Simulation summary

GGA-PBEsol gives TiNbGa6 (P4/mmm) an elastic constant C33 of 246.2 GPa, an elastic constant C44 of 89.30 GPa, a polycrystalline Poisson's ratio ν (Hill average) of 0.199, a longitudinal sound velocity vl (polycrystalline) of 5.766 km/s, a speed of sound (shear waves, polycrystal) of 3.536 km/s and a Debye temperature from elastic constants of 467.9 K.

HSE06 gives CdHgIn2F10 (P-1) (on the lattice of ZnHgIn2F10) a calculated electronic band gap of 4.21 eV.

r²SCAN gives RbMgAgTe2 (I-4m2) (-0.5% uniaxial strain along [001]) a mean ε_trans of 0.101 %.

r²SCAN gives VPd3Au2 (Cmmm) (remark: not the ground state) a softest optical mode frequency at q = 0 (negative if unstable) of 84.43 cm-1.

GGA-PBEsol gives ordered Sn0.5Ge0.25Si0.25 (C2) (-1.2% uniaxial strain along [100]) a volume per atom of 27.2 Å³ per atom.

r²SCAN predicts that Ga2AlNP2 (I-4m2) (+1.5% uniaxial strain along [001]) (remark: without LO-TO splitting) has a highest phonon wavenumber at q = 0 (without LO–TO splitting) of 530 cm-1.

MACE-MPA-0 (machine-learned potential) predicts that Rb2PbSe2O8 (R-3m) has an elastic constant C44 of 14.06 GPa, a polycrystalline Poisson's ratio ν (Hill average) of 0.295, a longitudinal sound velocity vl (polycrystalline) of 3.114 km/s, a speed of sound (shear waves, polycrystal) of 1.679 km/s and a Debye temperature from elastic constants of 214.6 K.

HSE06 gives Mg3ZnSe2Te2 (R3m) an enthalpy of formation of -1.10 eV per atom.